[vdW-DF-cx] In2Te2ClBr (space group Cm) (remark: doubtful: it includes the strain energy of another functional's geometry): ΔH_f = -0.67 eV atom⁻¹
[RPA@r²SCAN] tetragonal ZrCoNi₂Al₄ (space group P4/mmm, tetragonal): ΔH_f = -0.45 eV atom⁻¹
[optB88-vdW] tetragonal SrCu₂S₂ (space group I4/mmm, tetragonal): computed minimum vertical band gap = 1.334 eV
[rVV10] orthorhombic C₂H₂N₂O (space group Pnma, orthorhombic), at 2 GPa (remark: doubtful: it relaxed to a cell whose proportions differ from the given one's by over 8%): mean atomic volume = 9.7 Å3/atom
[PBEsol+D3] GeI3F (space group Pnma), at 4.5 GPa: computed minimum vertical band gap = 1.676 eV
[PBEsol+D3(BJ)] rhombohedral CH₆BF₄N₃ (space group R3m, rhombohedral) (remark: doubtful): orientationally averaged effective hole mass (harmonic average) = 3.342 m0
[r²SCAN] tetragonal Cr₄AlGa (space group P4/nmm, tetragonal) (remark: doubtful: the cells may be in different spin or electronic states, so their differences needn't come from the stated change): compression modulus = 205 GPa
[HSE06] Zn2Sb2O7 (space group C2/m), +2.4% uniaxial strain along [001] (remark: doubtful): orientationally averaged effective hole mass (harmonic average) = 2.945 m0
[SOGGA] MnFe2MgN (space group P4/mmm), +2% biaxial strain in the (001) plane: energy difference ΔE with respect to the unstrained lattice = 9.890 meV atom⁻¹, mean in-plane stress σ_∥ (positive = tensile) = 6.869 GPa
[PBEsol] monoclinic AlAu₃O₆ (space group C2/m, monoclinic), -0.5% uniaxial strain parallel to [010]: energy difference ΔE with respect to the unstrained lattice = 0.256 meV atom⁻¹, σ (uniaxial, tension positive) = -1.075 GPa
[AM05] orthorhombic Zr₃Fe₂Cu (space group Cmmm, orthorhombic): mean density of states in a window of roughly ±0.2 eV centred on E_F = 0.715 states/eV per atom
[PBEsol] tetragonal TaRu₂Al₅ (space group I4/mmm, tetragonal), at 6 GPa: mean atomic volume = 14.2 Å3/atom
[MS-PBEl] cubic Ca₆TaSO₇ (space group F4̄3m, cubic): mean density of states in a window of roughly ±0.4 eV centred on E_F = 0.315 states/eV per atom
[PBEsol+DMFT] trigonal BaCrV₂O₈ (space group P3̄m1, trigonal), in the BaMoV₂O₈ lattice: highest long-lived on-site d-electron moment in the paramagnetic (PM) phase = 1.940 Bohr magnetons, largest instantaneous d-shell magnetic moment = 2.301 Bohr magnetons
[r²SCAN+rVV10] trigonal La₂CI₂ (space group P3̄m1, trigonal) (remark: doubtful: it includes the strain energy of another functional's geometry): ΔH_f = -1.29 eV atom⁻¹
[r²SCAN] Ga2AlAs3 (space group I-4m2), +1.2% biaxial strain in the (001) plane: mean atomic volume = 23.1 Å3/atom